Simulation summary

Crystal	Symmetry	System	Functional	Remark	net spin magnetization integrated over the cell [μB]	Maximum spin magnetic moment on a single atom [μB]
Al₂InNP₂	Imm2, #44	Cd_In center, 1/5 substitution	DFT (r2SCAN)	doubtful	0.258	0.019
C₈Si₅Ti₃	P3m1, #156	P_Si center (site 1 of 5), 5% P-doped	BLYP	doubtful	0.009	0.004